Simulation summary

CaHf2Ti2N5 (C2/m); DFT-r2SCAN; bulk modulus 230 GPa
CuHgBeGaTe₄ (I4̄); r2SCAN+rVV10; bulk modulus 54 GPa
Sc5Zr2Ta3Os10 (C2/m); DFT-r2SCAN; bulk modulus 228 GPa
Fe10GaB3 (Fm-3m); DFT-r2SCAN; bulk modulus 183 GPa
ScFe4Zn (P63mc); DFT-r2SCAN; bulk modulus 125 GPa
ErPt₃Ga₂ (P6₃/mmc); DFT-r2SCAN; bulk modulus 161 GPa
SrTa2Se4 (Pbcm); r2SCAN+rVV10; bulk modulus 75 GPa
Ba₂TiO₃(TeO₃) (R3); DFT-r2SCAN; bulk modulus 67 GPa